First-principles data

[HSE06@PBE] BiSbSe₃, free-standing 2D crystal: ionization energy = 5.92 eV